First-principles data

At the r²SCAN level, hexagonal AuBiIn [#186] shows a B0 of 58 GPa.
According to SCAN+rVV10, a Ge substitutional on Ga in cubic F6Fr2GaRb [#225] (sublattice concentration 1/4) (remark: doubtful: it includes the strain energy of another functional's geometry) has a substitution energy E_sub of 3.13 eV.